crystal; space group; theory; atomic volume [Å³/atom]
Rb2MnZr2Se6; C2/m; r²SCAN+rVV10; 29